## α-cristobalite SiO2(101) slab terminated by 4.9 single Si–OH groups per nm² of surface, etch step (*O)3Si(OCH3) + HF(g) → (*O)2SiF(OCH3) + *OH (HF breaking the Si-O back bond), 1.63 nm² surface cell
HSE06-D3(BJ)//r2SCAN+rVV10 results
calculated gap of the thin slab with its surface states (before the step): 7.32 eV
highest occupied level of the slab (before the step, relative to vacuum): -8.56 eV
lowest unoccupied level of the slab (before the step, relative to vacuum): -1.23 eV
calculated gap of the thin slab with its surface states (at the transition state): 6.98 eV
calculated gap of the thin slab with its surface states (with the products adsorbed): 7.65 eV

## 4H-SiC(0001), with one H on each top Si atom, reaction Si-H* + Si2Cl6 → Si-Si(SiCl3)Cl2* + HCl (ligand exchange on a hydrogen-ended surface; SiCl3 = trichlorosilyl), 0.98 nm² supercell
r2SCAN+rVV10 results
remark: on the hexagonally stacked one of this polytype's two terraces
calculated gap of the thin slab with its surface states (before the step): 2.84 eV
calculated gap of the thin slab with its surface states (at the transition state): 2.39 eV

## (110)-oriented silicon in which every top surface atom carries one H atom, etch step (*Si)(*SiH)SiF2 + HF(g) → (*SiH)SiF3 + *SiH (HF breaking the Si-Si back bond; once the site has reacted with 1 HF), 1.25 nm² surface cell
r2SCAN+rVV10 results
remark: its k-points omit Γ, so the gap may be too wide
calculated gap of the thin slab with its surface states (before the step): 2.05 eV
calculated gap of the thin slab with its surface states (at the transition state): 1.94 eV
calculated gap of the thin slab with its surface states (with the products adsorbed): 2.11 eV

## (10-10)-oriented AlN functionalized with a single NH2 at every surface Al site and a single H at every surface N site, reaction N-AlMe(OiPr)* + N → N-Al(OiPr)(CH2)* + NH (hydrogen abstraction by a radical; following N-H* + AlMe2(OiPr) → N-AlMe(OiPr)* + CH4; the grafted Al is bonded to one N and one NH2 of the surface), 0.93 nm² supercell
r2SCAN+rVV10 results
calculated gap of the thin slab with its surface states (before the step): 4.17 eV
calculated gap of the thin slab with its surface states (at the transition state): 2.29 eV
calculated gap of the thin slab with its surface states (after the step, with any gaseous product gone): 2.70 eV

## GaN(10-10) facet whose top Ga atoms each carry one OH and whose top N atoms each carry one H, etch step *Ga + *NH2 + HF(g) → *Ga-F + NH3(g) (HF turning NH2 into NH3; once the site has reacted with 1 HF), 0.99 nm² surface cell
HSE06-D3(BJ)//r2SCAN+rVV10 results
calculated gap of the thin slab with its surface states (before the step): 3.84 eV
highest occupied level of the slab (before the step, relative to vacuum): -7.45 eV
lowest unoccupied level of the slab (before the step, relative to vacuum): -3.60 eV
calculated gap of the thin slab with its surface states (after the step, with any gaseous product gone): 3.83 eV
highest occupied level of the slab (after the step, with any gaseous product gone, relative to vacuum): -7.52 eV
lowest unoccupied level of the slab (after the step, with any gaseous product gone, relative to vacuum): -3.69 eV

## (111)-oriented germanium in which every top surface atom carries one H atom, etch step (*Ge)GeF3 + HF(g) → *GeH + GeF4(g) (HF breaking the last Ge-Ge back bond; once the site has reacted with 2 HF), 1.25 nm² surface cell
HSE06-D3(BJ)//r2SCAN+rVV10 results
remark: its k-points omit Γ, so the gap may be too wide; may include the relief of strain in an etched pit; other bonds change too; the product probably lies well above its usual form
calculated gap of the thin slab with its surface states (after the step, with any gaseous product gone): 1.79 eV
highest occupied level of the slab (after the step, with any gaseous product gone, relative to vacuum): -4.84 eV
lowest unoccupied level of the slab (after the step, with any gaseous product gone, relative to vacuum): -3.05 eV

## GaP(001)-(2×2):H, reaction GaCH3(g) → GaCH3* (adsorption of a growth species), one H on each dimer, 1.18 nm² cell
HSE06-D3(BJ)//r2SCAN+rVV10 results
remark: its k-points omit Γ, so the gap may be too wide
calculated gap of the thin slab with its surface states (before adsorption): 2.46 eV
highest occupied level of the slab (before adsorption, relative to vacuum): -5.35 eV
lowest unoccupied level of the slab (before adsorption, relative to vacuum): -2.90 eV
calculated gap of the thin slab with its surface states (with the molecule adsorbed): 2.05 eV
highest occupied level of the slab (with the molecule adsorbed, relative to vacuum): -5.04 eV
lowest unoccupied level of the slab (with the molecule adsorbed, relative to vacuum): -2.99 eV

## a-Si3N4 with 4.3 NH2/nm² and 4.3 NH/nm², etch step (*N)3Si(NH2) + H2O(g) → (*N)2Si(NH2)(OH) + *NH (H2O breaking the Si-N back bond), four-coordinate Si site, Si-N = 1.73/1.73/1.79/1.79 Å in the initial state, 1.79 Å bond dissociates, 1.16 nm² periodic cell
HSE06-D3(BJ)//r2SCAN+rVV10 results
remark: one patch of a glass that a learned potential made; one site of one small amorphous model; the surface is metastable, as it has a lower form
calculated gap of the thin slab with its surface states (before the step): 4.34 eV
highest occupied level of the slab (before the step, relative to vacuum): -5.17 eV
lowest unoccupied level of the slab (before the step, relative to vacuum): -0.83 eV
calculated gap of the thin slab with its surface states (at the transition state): 4.44 eV

## hydroxylated monoclinic ZrO2(-111), with 4.5 bridging OH per nm², reaction O-H* + WF6 → O-WF5* + HF (first ligand exchange), 1.33 nm² supercell
HSE06-D3(BJ)//r2SCAN+rVV10 results
remark: other bonds change too
calculated gap of the thin slab with its surface states (at the transition state): 3.65 eV

## hydroxylated wurtzite ZnO(0001), with 5.6 bridging OH per nm², etch step *Zn + *OH + HBr(g) → *Zn-Br + H2O(g) (HBr turning OH into H2O), 1.08 nm² surface cell
r2SCAN+rVV10 results
remark: the polar slab has an unscreened field
calculated gap of the thin slab with its surface states (before the step): 1.53 eV
calculated gap of the thin slab with its surface states (after the step, with any gaseous product gone): 1.60 eV